At the r2SCAN level, SnPb₅O₈ (space group No. 10) shows a hole eff. mass (directional harmonic avg.) of 0.527 m₀, a median photon energy of the optical transitions of 5.983 eV and a formation energy referenced to the Pbam phases of Pb₃O₄ and Sn₃O₄ of -110.5 meV per atom. According to TASK, K₂HfH₂F₄ (space group No. 38) (remark: doubtful) has a hole eff. mass (directional harmonic avg.) of 2.917 m₀. At the PBEsol level, YScTa₂Ir₄SbP₃ (space group No. 6) (remark: doubtful) shows a hole eff. mass (directional harmonic avg.) of 0.649 m₀. At the r2SCAN+D3(BJ) level, a sheet of MoSSe (space group R3m) (2 layers) shows a hole eff. mass (directional harmonic avg.) of 0.839 m₀. At the r2SCAN level, Al₄InAs₂Sb₃ (space group No. 8) shows a hole eff. mass (directional harmonic avg.) of 0.197 m₀ and a formation energy referenced to the Cm phases of In₅As₂Sb₃ and Al₅As₂Sb₃ of 5.593 meV per atom. At the LDA level, SiAsS (space group No. 2) shows a hole eff. mass (directional harmonic avg.) of 1.227 m₀. According to r2SCAN+rVV10, BaSrTl₄S₄ (space group No. 10) has a hole eff. mass (directional harmonic avg.) of 0.368 m₀, a polycrystalline shear modulus in the Voigt-Reuss-Hill approximation of 16.42 GPa, a VRH Young's modulus of 41.52 GPa, a formation energy referenced to the R-3m phases of BaTl₂S₂ and SrTl₂S₂ of 4.318 meV per atom, an isotropic Poisson ratio (VRH) of 0.265 and a longitudinal sound speed in the polycrystalline material of 2.809 km/s. At the LAK level, SnBiSbTe₄ (space group No. 10) shows a hole eff. mass (directional harmonic avg.) of 0.122 m₀. At the r2SCAN level, SnPb₃HgSe₅ (space group No. 8) shows a hole eff. mass (directional harmonic avg.) of 0.279 m₀. At the mBJ level, Ba₄AgAuO₄F₂ (space group No. 12) shows a hole eff. mass (directional harmonic avg.) of 2.788 m₀. At the r2SCAN level, Cs3Ag2Cl3IBr (space group I-4m2) shows a hole eff. mass (directional harmonic avg.) of 0.785 m₀. According to TASK, Pb4SeTe2S (space group Cmmm) (remark: doubtful) has a hole eff. mass (directional harmonic avg.) of 0.128 m₀. At the rev-vdW-DF2 level, HfZrS₆ (space group No. 6) shows a hole eff. mass (directional harmonic avg.) of 0.673 m₀, a polycrystalline shear modulus in the Voigt-Reuss-Hill approximation of 25.81 GPa, a VRH Young's modulus of 64.48 GPa, a formation energy referenced to the P21/m phases of HfS₃ and ZrS₃ of 0.438 meV per atom and an isotropic Poisson ratio (VRH) of 0.249. At the mTASK level, CdZnSe₂ (space group No. 31) shows a hole eff. mass (directional harmonic avg.) of 0.339 m₀. According to r2SCAN, Al3In3P2As3Sb (space group Pmm2) has a hole eff. mass (directional harmonic avg.) of 0.304 m₀, a polycrystalline shear modulus in the Voigt-Reuss-Hill approximation of 36.05 GPa, a VRH Young's modulus of 91.65 GPa, a formation energy referenced to the Pmm2 phases of In₆P₂As₃Sb and Al₆P₂As₃Sb of 16.93 meV per atom, an isotropic Poisson ratio (VRH) of 0.271 and a hardness (Vickers, empirical estimate) of 5.444 GPa. According to r2SCAN, InAl₂GaP₂Sb₂ (space group No. 1) has a hole eff. mass (directional harmonic avg.) of 0.211 m₀, a polycrystalline shear modulus in the Voigt-Reuss-Hill approximation of 38.06 GPa, a VRH Young's modulus of 95.77 GPa, a formation energy referenced to the C2 phases of InGa₃P₂Sb₂ and InAl₃P₂Sb₂ of 2.309 meV per atom, an isotropic Poisson ratio (VRH) of 0.258 and a hardness (Vickers, empirical estimate) of 5.747 GPa.